{"compound": "Fe₃Pt₂PdNi₆", "space_group": "No. 25", "system": "at 2.5 GPa", "method": "DFT (PBEsol)", "unit-cell parameter a [angstrom]": 3.601, "lattice parameter b [angstrom]": 3.636, "c-axis length [angstrom]": 10.78, "density [g/cm3]": 11.95, "mean NN distance [angstrom]": 2.507, "shortest bond length from Pt to its first coordination sphere [angstrom]": 2.543}
{"compound": "Mg₅CrNi₂O₈", "space_group": "No. 123", "method": "DFT-LDA", "remark": "doubtful: it includes the strain energy of another functional's geometry", "ΔH_f [eV per atom]": -2.03}